DFT results

Compound & Space group & Case & Theory & Remark & VBM depth below vacuum [eV] \\
\hline
monoclinic LiCrBr₄ & P2/m & free-standing 2D crystal, 1 layer & TASK & - & 6.77 \\
MgSb₂F₈ & - & free-standing 2D crystal & N12 & - & 6.83 \\
UO₂F₂ & - & free-standing 2D crystal & SOGGA & - & 8.77 \\
orthorhombic Mg₂ZnO₃ (010) surface & Ama2 & 4.0 Å film & HISS & - & 7.06 \\
monoclinic Cd₃O₂S (010) surface & Cc & 17.0 Å film & HSEsol & - & 6.56 \\
cubic ZrRhAs (110) surface & F4̄3m & 8.5 Å film & GGA-PBEsol & - & 3.96 \\
Al3AsSb2 & I-4m2 & (100) surface, 8.5 Å film & r²SCAN+rVV10 & - & 5.14 \\
orthorhombic In₃Al₂N₂P₃ (100) surface & Imm2 & 3.8 Å film & HSE & - & 5.51 \\
AcAt₃ & - & (0001) thin film, about 12 Å thick, with Br for the outermost At & HSE & - & 5.69 \\
monoclinic Ge₂STe (010) surface & P2₁/m & 6.0 Å film & r²SCAN & - & 5.10 \\
Ga₄TeSeS₂ & - & As at the Se position (As_{Se}) in a sheet, 1 in 4 & AM05 & doubtful & 5.10 \\
BiAlO₃ & - & (100) thin film, about 8 Å thick (on the ordered crystal's own axes), with Sc for the outermost Bi & r²SCAN & - & 6.14 \\
InS & - & free-standing 2D crystal & rSCAN & - & 6.67 \\
monoclinic YSeO₃F (010) surface & P2₁/m & 7.0 Å film & HISS & - & 8.06 \\
orthorhombic In₃P₂Sb (110) surface & Cmc2₁ & 4.2 Å film & GGA-PBEsol & - & 5.39 \\
TlBr & Cmcm & sheet, 4 layers & TM & - & 5.12 \\
rhombohedral GeBi₂Se₄ & R3̄m & free-standing 2D crystal, 2 layers & LDA & - & 5.47 \\
monoclinic Mo₂SeTe₃ & P2/m & free-standing 2D crystal, 2 layers & r²SCAN & - & 5.24 \\
Pb2CdS3 & Cmcm & (001) surface, 8.7 Å film & MS1 & - & 4.69 \\
Bi₂Se₂Te & - & free-standing 2D crystal & HSE & doubtful & 5.90 \\
CsAgBr₂ & - & (100) thin film, about 10 Å thick & LDA & - & 5.59 \\
tetragonal Mg₂CdN₂ (110) surface & I4/mmm & 8.8 Å film & GGA-PBEsol & - & 4.23 \\
ZrSn4S10 & C2/m & sheet, 1 layer & LDA & - & 6.68 \\
rhombohedral Rb₂O (112̄0) surface & R3̄m & 8.3 Å film & rVV10 & - & 2.25 \\
tetragonal NdZnAsO (100) surface & P4/nmm & 8.0 Å film & GGA-PBEsol & - & 3.80 \\
tetragonal K₂LiScCl₆ (100) surface & I4/m & 10.3 Å film & HSE & - & 7.87 \\
CuMoO₄-III (010) surface & P1̄ & 14.5 Å film & r²SCAN & not the ground state & 6.79 \\
monoclinic Ga₂PAs (010) surface & P2₁/m & 9.8 Å film & r²SCAN+SOC & - & 5.15 \\
monoclinic Ga₃Al₂P₅ (100) surface & C2 & 8.6 Å film & r²SCAN & - & 5.01 \\
TeAsI & P21/m & sheet, 3 layers & HSE06+D3 & - & 5.78 \\
orthorhombic Rb₂NiSb₂ (100) surface & Cmcm & 7.3 Å film & HSE & - & 2.95 \\
PuBr3-type NdBr₃ & - & free-standing 2D crystal, 1 layer & r²SCAN+D3(BJ) & - & 7.12 \\